DFT results

Task: estimate the GGA-PBEsol result for cubic SnCs4S4 (No. 215) (under biaxial strain of +3.6% in the (001) plane, other dimensions fixed) (remark: without LO-TO splitting).
Answer: highest Γ-point phonon frequency 313 cm-1

Q: What does MACE-MPA-0 (machine-learned potential) give for monoclinic SnSiO4 (No. 4) (remark: without LO-TO splitting)?
A: The highest Γ-point phonon frequency is 1037 cm-1.